Calculated properties

Q: What does DFT-r2SCAN give for ScAg3Hg2 (Amm2, No. 38)?
A: The formation energy is -0.14 eV/atom.

Q: What does r²SCAN+rVV10 give for Cs2HfSe3 (Cmcm, No. 63)?
A: The density is 5.18 g/cm³, the energy above competing phases is -70 meV/atom and the cohesive energy is 4.35 eV/atom.

Task: estimate the r²SCAN+rVV10 result for KScSeS (R3m, No. 160).
Answer: magnetic moment 0.00 μB/atom

Q: What does r²SCAN+U give for CaMn3Si2O8 (Pmn21, No. 31)?
A: The volume is 12.2 Å³/atom.